Simulation summary

Compound; Space group; Case; Method; Remark; Result
rhombohedral Co3Ag3Cu2 intermetallic; R3m, No. 160; substitutional Mn impurity at the Cu site (next to 6 Co and 6 Cu), doped with 25% manganese; PBEsol; -; "density of states within about 0.4 eV of the Fermi energy 0.768 states/eV per atom; DOS spin polarization near EF -36.94 %; total spin moment ms of the cell 11.8 Bohr magnetons; largest local magnetic moment (spin contribution) 2.175 Bohr magnetons"
A15 SnV3; -; substitutional Ti impurity at the Sn site, doped with 12.5% titanium; PBEsol; -; density of states within about 0.4 eV of the Fermi energy 1.283 states/eV per atom
trigonal S6Sn3Te2Ti; P3m1, No. 156; -; LDA; doubtful; density of states within about 0.4 eV of the Fermi energy 0.308 states/eV per atom
trigonal strontium copper arsenide (Sr3Cu4As4); P-3m1, No. 164; neutral Sr monovacancy (site 2 of 2), 33-site supercell; PBEsol; -; density of states within about 0.4 eV of the Fermi energy 0.404 states/eV per atom
Co4AsSb3; Pmm2; -; r2SCAN; -; density of states within about 0.4 eV of the Fermi energy 0.657 states/eV per atom
tetragonal La5SiTe4; I4/m, No. 87; -; r2SCAN; -; density of states within about 0.4 eV of the Fermi energy 0.541 states/eV per atom
RuCo2Ni3Al6; P2/m; In substituting for Al (site 2 of 3), 16.7% In; HSE06; -; "density of states within about 0.4 eV of the Fermi energy 0.254 states/eV per atom; DOS spin polarization near EF -0.65 %; total spin moment ms of the cell 2.551 Bohr magnetons; largest local magnetic moment (spin contribution) 1.503 Bohr magnetons"
tetragonal hafnium titanium nitride (HfTi5N6); P4/mmm, No. 123; neutral N monovacancy (site 3 of 4), 48-site supercell; PBEsol; -; density of states within about 0.4 eV of the Fermi energy 0.419 states/eV per atom